Calculations on SiH₃OCH₃* dissociation to CH₃O* and SiH₃* on the Si termination of ZrSi₂(021) (c < a < b setting) with rev-vdW-DF2 yield an oxygen-silicon distance in the activated complex (bond being broken) of 2.45 Å, a rigid-slab imaginary frequency at the first-order saddle point, given as a positive number of 200 cm-1, a net Bader charge of the adsorbate at the transition state of -1.09 e and an E_ZPE(TS) − E_ZPE(IS) of -0.05 eV.
Calculations on the reaction cyclo[C(CH3)(CHC(CH3)(O))OSi]* → SiC(CH3)(CHC(CH3)(O))(O)* on Rh(100) with rev-vdW-DF2 (remark: further bonds break past the saddle) yield an oxygen-silicon distance in the activated complex (bond being broken) of 2.26 Å, a rigid-slab imaginary frequency at the first-order saddle point, given as a positive number of 165 cm-1, a net Bader charge of the adsorbate at the transition state of 0.17 e and an E_ZPE(TS) − E_ZPE(IS) of -0.04 eV.